Computed values

When the band of the N-C stretch of CH2 bonded to C and N (2 modes per cell) at the reacting site after the step Hf(NEtMe)4 → Hf(NEtMe)3* + NEtMe* on bare Ge(100), with buckled dimers (p(2×2)) (1.3 nm² cell) is calculated with PBEsol (remark: another conformer than in r2SCAN+rVV10; the product may have lower forms), the mean length of the stretching bonds is 1.484 Å.
We ran r2SCAN on a Ga atom (neighbours O at 1.90, 1.90, 1.94 and 2.03 Å; H at 1.66 Å; nearest metal Ga at 2.82 Å; 1.66 Å from the defect) at an O vacancy holding one H (charge -1; as H on metal; the missing O was bonded to 2 Ga and 1 Zn; nearest metals Ga at 1.4 Å, Zn at 1.9 Å, Ga at 2.3 Å, Ga at 3.0 Å and Zn at 3.4 Å) in InGaZnO4 in the amorphous phase (remark: such values missed their lab check; a learned potential made the glass; it may ionize in a larger cell; metals trap two of the electrons, and in HSE06 such forms are almost never as stable as charge +1) and found that its quadrupole coupling C_Q of ⁷¹Ga is -22.0 MHz and its field-gradient asymmetry η is 0.75.
We ran r2SCAN+rVV10 on the etch step (*O)2(*SiCl)SiCl + Cl2(g) → (*O)2SiCl2 + *SiCl2 (Cl2 breaking the Si-Si dimer bond; O inserted in two of its back bonds) on Si(100)-(2×1), with one Cl on each dimer atom (1.18 nm² cell) (remark: its k-points omit Γ, so the gap may be too wide) and found that its highest occupied level of the slab (before the step, relative to vacuum) is -6.20 eV and its lowest unoccupied level of the slab (before the step, relative to vacuum) is -4.61 eV.
When the recoil ejection of H from the surface of β-Si3N4(0001) with 6.0 F and 6.0 NH per nm² (kick 25° from the outward normal at a random open azimuth to the H atom, which has 1 H-N bond to the surface and lies 0.45 Å below the highest atom, 1.50 nm² cell at 0 K) is calculated with r2SCAN molecular dynamics (remark: not checked against measurements), the outward kinetic energy left to the H once it has escaped (estimated after a recoil of 5.845 eV) is 0.34 eV, the outward kinetic energy left to the H once it has escaped (estimated after a recoil of 6.166 eV) is 0.16 eV, the outward kinetic energy left to the H once it has escaped (estimated after a recoil of 6.537 eV) is 0.45 eV and the outward kinetic energy left to the H once it has escaped (estimated after a recoil of 8.09 eV) is 1.78 eV.
We ran rev-vdW-DF2 on the band of the O-H stretch of weakly hydrogen-bonded OH bonded to two Hf (one mode per cell) at the reacting site after the step O-H* + SiH3(NSi2H6) → O-SiH3* + disilazane on hydroxylated m-HfO2(-111) (2.3 terminal OH and 2.3 μ-OH per nm²) (1.3 nm² per periodic cell) (remark: not checked against measurements; the product may have lower forms) and found that its infrared intensity (per cell, field normal to the surface) is 14 km/mol.
We ran ωB97X-D3(BJ) on the gas-phase reaction (C5H5)Ta(CO)4 + N2H4 → Ta(NH2NH)(CO)4 + C5H6 and found that its Ta-N distance (new bond in the first product) is 2.02 Å, its Ta-N Mayer bond order (new bond in the first product) is 1.38, its Hirshfeld charge on the Ta in the first product is 0.28 e, its H-C distance (new bond in the second product) is 1.11 Å and its H-C Mayer bond order (new bond in the second product) is 0.92.
When a Zn atom (neighbours O at 1.93, 1.95 and 2.02 Å; H at 1.66 Å; nearest metal Zn at 2.92 Å; 1.66 Å from the defect) at an O vacancy holding one H (charge -1; as H on metal; the missing O was bonded to 1 Ga and 2 Zn; nearest metals Zn at 1.4 Å, Ga at 1.6 Å, Zn at 2.3 Å, Zn at 3.2 Å and Zn at 3.3 Å) in gallium zinc oxide (amorphous, 1 Ga per 2 Zn) is calculated with HSE06 ΔSCF on r2SCAN geometries (remark: not checked against measurements; a learned potential made the glass; metals trap two of the electrons, and in HSE06 such forms are almost never as stable as charge +1; without the cell's charged background, about 0.2 eV higher per unit of positive charge), the core-level Zn 2p binding-energy shift (relative to its element's mean in the defect-free film) is -0.16 eV.
When a single Ni adatom at a triangular-microfacet step edge (B step) on the (111) face of Au is calculated with PBEsol (remark: the same calculation in r2SCAN+rVV10 missed its lab check on metal adatoms; the adatom is metastable, as it's lower once it enters or rearranges the surface), the adsorption energy at the step's foot, from the free atom (negative if bound) is -4.270 eV.
We ran r2SCAN on amorphous Zr41Si11N48 with one Zr atom replaced by Sb (sample mean, one value per site) (remark: not checked against measurements; a learned potential made the glass) and found that its substitution energy (against bulk Sb and bulk Zr) is 4.66 eV.
When the reaction Ge(GeH3)(OH)2-GeH3 + H2O (Ge-Ge cleavage, aqueous, Ge cluster model) (direct reaction in pure water with no adduct, 2 more waters included explicitly, alternative to the lowest route found) is calculated with ωB97M-V/C-PCM//B3LYP-D4 (remark: this method missed its lab check; ωB97M-V's barriers for Ge and SiGe are far above those from measured etch rates), the Gibbs energy barrier at 25 °C (largest rise from the reactants or any minimum reached first) is 148.7 kJ/mol.
We ran r2SCAN on HSE06 geometries on a defect pair of As-site N and Ga on the As site in zinc-blende GaAs (charge 0, spin 1, about Cs symmetry, nucleus: As with 4 Ga at 2.45 to 2.52 Å, 3.91 Å from the atom with the most spin, mean of 2 alike) (remark: the ground state is unsure; the isotropic part lacks core polarization; in a test radical the isotropic part was over 25% off the all-electron value) and found that its isotropic ⁷⁵As hyperfine coupling a is 22.5 MHz and its axial ⁷⁵As hyperfine coupling b (A∥ = a + 2b) is 10.6 MHz.
When a Si dangling bond with three Si back-bonds in the near-interface region of Si(001) covered by HfO2 (0.6 Å into the Si from interface 1, the upper (001) face of Si against HfO2, total charge 0, reaction: Si-H + NH3 → Si-NH2 + H2) is calculated with RPBE (remark: one path at one site in one model; the bonds that change differ from those named; not checked against measurements), the energy of the initial state relative to the neutral passivated site alone and NH3 in the gas is 1.54 eV, the energy of the transition state relative to the neutral passivated site alone and NH3 in the gas is 1.90 eV and the energy of the final state relative to the neutral passivated site alone and NH3 in the gas is 1.41 eV.